## ordered ZrNCl0.5Br0.5, 2D sheet
DFT (LDA) results
theoretical minimum direct energy gap: 2.017 eV

## Pb2GaTaN4 [P4mm]
DFT (PBEsol) results
theoretical minimum direct energy gap: 0.794 eV

## bcc iron
DFT (r2SCAN) results
θ_D from elastic constants: 426.1 K
lab value: Debye temperature = 453 K (calorimetric, fitted to heat capacity curve)

## tetragonal PbTiO3 [P4mm], -1.6% biaxial strain in the (001) plane
HSE03 results
theoretical minimum direct energy gap: 3.699 eV